MgSc (Pm-3m): theory against experiment

Lattice constant a. Calculations give 3.509 Å with DFT (LDA). Experiment gives 3.597 Å (CsCl type, stoichiometric composition) and 3.594 Å (CsCl type, in two-phase alloy with 31.7 at.% Sc).